Relaxed structures from a DFT study of SiMe3(NMe2) adsorbed on bare TiC(100)

They can include metastable forms and reference structures, such as a clean host or a free molecule. Learned potentials proposed many of the starting structures, and made any amorphous part.

A slab (C57H15NSiTi52), relaxed in r2SCAN+rVV10 with the first 52 atoms held:
126
Lattice="11.0156 0 0 0 11.0156 0 0 0 28" pbc="T T F"
C 0 0 5
Ti 2.118 0.424 5
C 4.237 0.847 5
Ti 6.355 1.271 5
C 8.473 1.695 5
Ti 10.592 2.118 5
C 1.695 2.542 5
Ti 3.813 2.966 5
C 5.931 3.389 5
Ti 8.05 3.813 5
C 10.168 4.237 5
Ti 1.271 4.66 5
C 3.389 5.084 5
Ti 5.508 5.508 5
C 7.626 5.931 5
Ti 9.745 6.355 5
C 0.847 6.779 5
Ti 2.966 7.203 5
C 5.084 7.626 5
Ti 7.203 8.05 5
C 9.321 8.473 5
Ti 0.424 8.897 5
C 2.542 9.321 5
Ti 4.66 9.745 5
C 6.779 10.168 5
Ti 8.897 10.592 5
Ti 0 0 7.16
C 2.118 0.424 7.16
Ti 4.237 0.847 7.16
C 6.355 1.271 7.16
Ti 8.473 1.695 7.16
C 10.592 2.118 7.16
Ti 1.695 2.542 7.16
C 3.813 2.966 7.16
Ti 5.931 3.389 7.16
C 8.05 3.813 7.16
Ti 10.168 4.237 7.16
C 1.271 4.66 7.16
Ti 3.389 5.084 7.16
C 5.508 5.508 7.16
Ti 7.626 5.931 7.16
C 9.745 6.355 7.16
Ti 0.847 6.779 7.16
C 2.966 7.203 7.16
Ti 5.084 7.626 7.16
C 7.203 8.05 7.16
Ti 9.321 8.473 7.16
C 0.424 8.897 7.16
Ti 2.542 9.321 7.16
C 4.66 9.745 7.16
Ti 6.779 10.168 7.16
C 8.897 10.592 7.16
Ti 2.117 0.423 9.294
C 4.237 0.847 9.321
Ti 6.355 1.27 9.294
C 8.473 1.695 9.318
Ti 10.592 2.117 9.293
C 1.695 2.542 9.321
Ti 3.813 2.966 9.294
C 5.931 3.39 9.32
Ti 8.049 3.813 9.289
C 10.169 4.235 9.316
Ti 1.271 4.66 9.291
C 3.389 5.084 9.321
Ti 5.507 5.508 9.292
C 7.626 5.932 9.32
Ti 9.742 6.366 9.304
C 0.847 6.78 9.32
Ti 2.966 7.203 9.292
C 5.083 7.627 9.319
Ti 7.213 8.055 9.305
C 9.321 8.473 9.332
Ti 0.412 8.897 9.306
C 2.543 9.322 9.319
Ti 4.662 9.745 9.294
C 6.781 10.167 9.324
Ti 8.9 10.578 9.307
C -0.001 11.014 9.324
Ti 0.001 0.003 11.406
Ti 4.235 0.848 11.397
Ti 8.473 1.698 11.382
Ti 1.694 2.544 11.397
Ti 5.931 3.389 11.396
Ti 10.168 4.237 11.386
Ti 3.39 5.084 11.397
Ti 7.622 5.926 11.39
Ti 0.852 6.775 11.39
Ti 5.085 7.627 11.391
Ti 2.542 9.321 11.391
Ti 6.778 10.172 11.405
C 2.12 0.426 11.507
C 6.354 1.277 11.501
C 10.591 2.122 11.499
C 3.813 2.967 11.504
C 8.049 3.813 11.505
C 1.271 4.66 11.506
C 5.507 5.508 11.506
C 9.747 6.34 11.486
C 2.966 7.202 11.505
C 7.191 8.048 11.505
Ti 9.322 8.466 11.515
C 0.435 8.899 11.504
C 4.659 9.746 11.507
C 8.896 10.597 11.509
H 0.197 10.424 13.842
H 8.575 6.215 13.898
H 10.857 6.652 13.891
H 6.851 9.591 13.856
H 10.11 0.786 14.023
H 7.349 0.263 14.075
N 9.387 8.152 14.058
H 7.373 7.491 14.179
H 0.489 8.281 14.172
C 8.373 7.149 14.438
C 10.702 7.593 14.433
C 7.36 10.288 14.534
C 10.476 10.894 14.506
Si 9.095 9.7 14.923
H 0.009 0.18 15.403
H 6.746 10.335 15.438
H 8.415 6.918 15.511
H 10.752 7.362 15.505
C 9.173 9.396 16.773
H 8.418 8.69 17.123
H 10.152 9.043 17.105
H 8.985 10.346 17.283

A slab (C57H15NSiTi52), relaxed in r2SCAN+rVV10 with the first 52 atoms held:
126
Lattice="11.0156 0 0 0 11.0156 0 0 0 28" pbc="T T F"
C 0 0 5
Ti 2.118 0.424 5
C 4.237 0.847 5
Ti 6.355 1.271 5
C 8.473 1.695 5
Ti 10.592 2.118 5
C 1.695 2.542 5
Ti 3.813 2.966 5
C 5.931 3.389 5
Ti 8.05 3.813 5
C 10.168 4.237 5
Ti 1.271 4.66 5
C 3.389 5.084 5
Ti 5.508 5.508 5
C 7.626 5.931 5
Ti 9.745 6.355 5
C 0.847 6.779 5
Ti 2.966 7.203 5
C 5.084 7.626 5
Ti 7.203 8.05 5
C 9.321 8.473 5
Ti 0.424 8.897 5
C 2.542 9.321 5
Ti 4.66 9.745 5
C 6.779 10.168 5
Ti 8.897 10.592 5
Ti 0 0 7.16
C 2.118 0.424 7.16
Ti 4.237 0.847 7.16
C 6.355 1.271 7.16
Ti 8.473 1.695 7.16
C 10.592 2.118 7.16
Ti 1.695 2.542 7.16
C 3.813 2.966 7.16
Ti 5.931 3.389 7.16
C 8.05 3.813 7.16
Ti 10.168 4.237 7.16
C 1.271 4.66 7.16
Ti 3.389 5.084 7.16
C 5.508 5.508 7.16
Ti 7.626 5.931 7.16
C 9.745 6.355 7.16
Ti 0.847 6.779 7.16
C 2.966 7.203 7.16
Ti 5.084 7.626 7.16
C 7.203 8.05 7.16
Ti 9.321 8.473 7.16
C 0.424 8.897 7.16
Ti 2.542 9.321 7.16
C 4.66 9.745 7.16
Ti 6.779 10.168 7.16
C 8.897 10.592 7.16
C -0.001 0 9.321
Ti 2.12 0.424 9.296
C 4.236 0.847 9.321
Ti 6.353 1.27 9.296
C 8.474 1.695 9.32
Ti 10.591 2.118 9.294
C 1.695 2.541 9.322
Ti 3.813 2.963 9.295
C 5.931 3.39 9.319
Ti 8.05 3.813 9.293
C 10.168 4.237 9.321
Ti 1.27 4.66 9.293
C 3.389 5.084 9.32
Ti 5.508 5.511 9.297
C 7.626 5.932 9.322
Ti 9.745 6.355 9.294
C 0.847 6.779 9.32
Ti 2.969 7.203 9.297
C 5.084 7.626 9.325
Ti 7.199 8.05 9.298
C 9.321 8.474 9.321
Ti 0.423 8.897 9.294
C 2.542 9.321 9.322
Ti 4.661 9.743 9.301
C 6.779 10.168 9.323
Ti 8.897 10.592 9.294
Ti -0.001 0 11.398
Ti 4.236 0.847 11.412
Ti 8.473 1.696 11.395
Ti 1.694 2.542 11.398
Ti 5.933 3.392 11.394
Ti 10.168 4.237 11.398
Ti 3.388 5.08 11.394
Ti 7.628 5.93 11.397
Ti 0.848 6.779 11.396
Ti 5.084 7.626 11.425
Ti 9.321 8.473 11.398
Ti 2.539 9.321 11.396
Ti 6.782 10.171 11.401
C 2.115 0.423 11.508
C 6.362 1.276 11.496
C 10.592 2.119 11.505
C 3.812 2.968 11.505
C 8.051 3.814 11.504
C 1.27 4.66 11.505
C 5.509 5.503 11.501
C 9.744 6.355 11.505
C 2.957 7.2 11.498
C 7.207 8.051 11.507
C 0.422 8.897 11.504
C 4.66 9.745 11.508
C 8.898 10.593 11.506
H 4.756 0.939 13.656
H 4.215 7.354 13.707
H 5.887 7.908 14.03
H 6.801 10.621 14.047
H 2.175 9.517 14.152
C 4.939 7.613 14.492
H 3.284 0.571 14.6
C 4.365 0.678 14.663
H 5.123 6.696 15.057
C 6.435 10.56 15.09
C 2.384 9.185 15.175
N 4.995 10.503 15.156
H 4.595 1.557 15.283
H 1.887 8.22 15.306
Si 4.21 9.007 15.525
H 6.887 9.675 15.544
H 6.829 0.428 15.608
H 1.9 9.898 15.848
C 4.464 8.578 17.328
H 4.002 7.618 17.575
H 5.527 8.498 17.571
H 4.032 9.34 17.98

A slab (C57H15NSiTi52), relaxed in rev-vdW-DF2 with the first 52 atoms held:
126
Lattice="11.0101 0 0 0 11.0101 0 0 0 27.986" pbc="T T F"
C 0 0 4.998
Ti 2.117 0.424 4.998
C 4.235 0.847 4.998
Ti 6.352 1.27 4.998
C 8.469 1.694 4.998
Ti 10.587 2.117 4.998
C 1.694 2.541 4.998
Ti 3.811 2.965 4.998
C 5.928 3.387 4.998
Ti 8.046 3.811 4.998
C 10.163 4.235 4.998
Ti 1.27 4.658 4.998
C 3.387 5.082 4.998
Ti 5.505 5.505 4.998
C 7.622 5.928 4.998
Ti 9.74 6.352 4.998
C 0.847 6.776 4.998
Ti 2.965 7.199 4.998
C 5.082 7.622 4.998
Ti 7.199 8.046 4.998
C 9.316 8.469 4.998
Ti 0.424 8.893 4.998
C 2.541 9.316 4.998
Ti 4.658 9.74 4.998
C 6.776 10.163 4.998
Ti 8.893 10.587 4.998
Ti 0 0 7.156
C 2.117 0.424 7.156
Ti 4.235 0.847 7.156
C 6.352 1.27 7.156
Ti 8.469 1.694 7.156
C 10.587 2.117 7.156
Ti 1.694 2.541 7.156
C 3.811 2.965 7.156
Ti 5.928 3.387 7.156
C 8.046 3.811 7.156
Ti 10.163 4.235 7.156
C 1.27 4.658 7.156
Ti 3.387 5.082 7.156
C 5.505 5.505 7.156
Ti 7.622 5.928 7.156
C 9.74 6.352 7.156
Ti 0.847 6.776 7.156
C 2.965 7.199 7.156
Ti 5.082 7.622 7.156
C 7.199 8.046 7.156
Ti 9.316 8.469 7.156
C 0.424 8.893 7.156
Ti 2.541 9.316 7.156
C 4.658 9.74 7.156
Ti 6.776 10.163 7.156
C 8.893 10.587 7.156
C 0 -0.001 9.312
Ti 2.118 0.423 9.285
C 4.234 0.847 9.314
Ti 6.351 1.271 9.284
C 8.469 1.695 9.309
Ti 10.587 2.117 9.283
C 1.694 2.541 9.313
Ti 3.811 2.964 9.287
C 5.928 3.388 9.314
Ti 8.045 3.812 9.286
C 10.163 4.235 9.311
Ti 1.27 4.659 9.287
C 3.388 5.082 9.314
Ti 5.506 5.506 9.287
C 7.623 5.93 9.316
Ti 9.737 6.365 9.3
C 0.845 6.777 9.316
Ti 2.963 7.199 9.287
C 5.081 7.622 9.312
Ti 7.209 8.046 9.298
C 9.316 8.47 9.327
Ti 0.413 8.889 9.298
C 2.541 9.316 9.312
Ti 4.658 9.739 9.285
C 6.775 10.162 9.312
Ti 8.895 10.576 9.296
Ti 0.003 0.005 11.381
Ti 4.234 0.847 11.389
Ti 8.47 1.694 11.379
Ti 1.694 2.541 11.388
Ti 5.928 3.386 11.388
Ti 10.164 4.232 11.375
Ti 3.389 5.081 11.389
Ti 7.622 5.926 11.396
Ti 0.848 6.772 11.396
Ti 5.081 7.622 11.383
Ti 2.541 9.316 11.383
Ti 6.771 10.167 11.381
C 2.118 0.423 11.505
C 6.351 1.271 11.506
C 10.587 2.118 11.505
C 3.811 2.964 11.504
C 8.047 3.808 11.5
C 1.271 4.653 11.502
C 5.503 5.503 11.507
C 9.741 6.347 11.51
C 2.965 7.198 11.506
C 7.188 8.043 11.505
Ti 9.315 8.476 11.503
C 0.435 8.895 11.505
C 4.658 9.74 11.505
C 8.889 10.602 11.486
H 7.434 6.504 13.852
H 0.796 7.375 13.85
H 7.76 10.304 13.883
H 10.049 10.761 13.884
H 8.552 5.125 14.061
H 0.3 5.674 14.076
N 9.248 8.81 14.068
H 7.122 8.658 14.172
H 0.259 9.486 14.171
C 7.923 9.36 14.435
C 10.26 9.826 14.435
C 8.175 6.045 14.533
C 0.291 6.672 14.538
Si 9.557 7.255 14.941
H 7.621 5.753 15.439
H 0.915 6.627 15.445
H 7.863 9.599 15.514
H 10.225 10.069 15.514
C 9.49 7.569 16.8
H 8.505 7.924 17.137
H 10.251 8.287 17.14
H 9.687 6.617 17.319

A slab (C57H15NSiTi52), relaxed in vdW-DF2 with the first 52 atoms held:
126
Lattice="11.2415 0 0 0 11.2415 0 0 0 28.574" pbc="T T F"
C 0 0 5.103
Ti 2.161 0.433 5.103
C 4.324 0.864 5.103
Ti 6.485 1.297 5.103
C 8.647 1.73 5.103
Ti 10.809 2.161 5.103
C 1.73 2.594 5.103
Ti 3.891 3.027 5.103
C 6.053 3.459 5.103
Ti 8.215 3.891 5.103
C 10.376 4.324 5.103
Ti 1.297 4.755 5.103
C 3.459 5.188 5.103
Ti 5.621 5.621 5.103
C 7.782 6.053 5.103
Ti 9.945 6.485 5.103
C 0.864 6.918 5.103
Ti 3.027 7.351 5.103
C 5.188 7.782 5.103
Ti 7.351 8.215 5.103
C 9.512 8.647 5.103
Ti 0.433 9.079 5.103
C 2.594 9.512 5.103
Ti 4.755 9.945 5.103
C 6.918 10.376 5.103
Ti 9.079 10.809 5.103
Ti 0 0 7.307
C 2.161 0.433 7.307
Ti 4.324 0.864 7.307
C 6.485 1.297 7.307
Ti 8.647 1.73 7.307
C 10.809 2.161 7.307
Ti 1.73 2.594 7.307
C 3.891 3.027 7.307
Ti 6.053 3.459 7.307
C 8.215 3.891 7.307
Ti 10.376 4.324 7.307
C 1.297 4.755 7.307
Ti 3.459 5.188 7.307
C 5.621 5.621 7.307
Ti 7.782 6.053 7.307
C 9.945 6.485 7.307
Ti 0.864 6.918 7.307
C 3.027 7.351 7.307
Ti 5.188 7.782 7.307
C 7.351 8.215 7.307
Ti 9.512 8.647 7.307
C 0.433 9.079 7.307
Ti 2.594 9.512 7.307
C 4.755 9.945 7.307
Ti 6.918 10.376 7.307
C 9.079 10.809 7.307
C 0 -0.001 9.511
Ti 2.162 0.432 9.478
C 4.323 0.865 9.512
Ti 6.485 1.298 9.477
C 8.646 1.731 9.508
Ti 10.809 2.162 9.476
C 1.73 2.594 9.511
Ti 3.891 3.026 9.48
C 6.053 3.459 9.512
Ti 8.215 3.891 9.478
C 10.377 4.323 9.509
Ti 1.297 4.756 9.479
C 3.459 5.188 9.512
Ti 5.62 5.621 9.478
C 7.783 6.055 9.512
Ti 9.942 6.497 9.49
C 0.864 6.919 9.513
Ti 3.026 7.351 9.479
C 5.188 7.782 9.511
Ti 7.36 8.216 9.49
C 9.512 8.647 9.525
Ti 0.423 9.076 9.49
C 2.595 9.512 9.511
Ti 4.755 9.944 9.478
C 6.918 10.376 9.511
Ti 9.082 10.799 9.49
Ti 0.003 0.005 11.614
Ti 4.323 0.865 11.621
Ti 8.647 1.729 11.613
Ti 1.729 2.595 11.621
Ti 6.053 3.458 11.621
Ti 10.376 4.322 11.611
Ti 3.46 5.188 11.621
Ti 7.779 6.05 11.618
Ti 0.869 6.915 11.62
Ti 5.189 7.782 11.618
Ti 2.593 9.511 11.617
Ti 6.913 10.38 11.614
C 2.162 0.432 11.734
C 6.485 1.297 11.734
C 10.809 2.161 11.733
C 3.891 3.026 11.733
C 8.214 3.89 11.73
C 1.297 4.753 11.731
C 5.62 5.619 11.734
C 9.945 6.479 11.733
C 3.027 7.349 11.734
C 7.342 8.211 11.736
Ti 9.512 8.647 11.716
C 0.441 9.081 11.737
C 4.756 9.944 11.734
C 9.076 10.819 11.722
H 8.532 5.81 14.248
H 0.305 6.322 14.193
H 7.904 10.393 14.314
H 10.192 10.938 14.29
N 9.454 8.978 14.643
H 7.331 8.754 14.663
H 0.205 9.745 14.664
C 8.081 9.5 14.922
C 10.438 10.073 14.912
H 1.063 7.623 15.132
C 0.304 6.838 15.158
C 8.509 6.168 15.281
H 7.498 6.516 15.504
Si 9.825 7.484 15.597
H 8.705 5.301 15.921
H 0.62 6.104 15.907
H 7.954 9.792 15.976
H 10.414 10.402 15.961
C 9.809 7.895 17.453
H 10.583 8.617 17.724
H 8.847 8.298 17.781
H 9.996 6.985 18.032
